DFT results

According to r²SCAN+rVV10, a free-standing (101) film of 5 cation layers cut from tetragonal (P42/nmc) ZrO2 (indexed on a 3.6 × 3.6 × 5.2 Å cell, with 2 × (O replaced by NH) on each face per 45 Å² cell) (remark: not checked against measurements; sensitive to the arrangement of H; the k-mesh can miss a band edge) has a χ (bulk CBM, two-surface average) of 2.09 eV.

At the r²SCAN+rVV10 level, a free-standing HfO₂ slab (parent phase: monoclinic P21/c, orientation: (011), cation layers: 8) (with 3 HF taken up on each face per 37 Å² cell) (remark: not checked against measurements; sensitive to the arrangement of H; the k-mesh can miss a band edge) shows a χ (bulk CBM, two-surface average) of 3.27 eV.

At the HSE06 on r²SCAN+rVV10 geometries level, a free-standing Hf₀.₅Zr₀.₅O₂ slab (parent phase: monoclinic P21/c, orientation: (100), cation layers: 4) (Hf and Zr in alternate planes, bare) (remark: not checked against measurements; the k-mesh can miss a band edge) shows a χ (bulk CBM, two-surface average) of 3.22 eV.